First-principles data

α-GaN, manganese–indium defect pair (Mn_{Ga}–In_{Ga}), charge -1, spin 5/2, about Cs symmetry, nucleus: Mn with 4 N at 2.06 to 2.07 Å, part of the defect and with the most spin by DD-PBE0 on HSE06 geometries (remark: not checked against measurements) => ⁵⁵Mn quadrupole coupling constant C_Q -7.58 MHz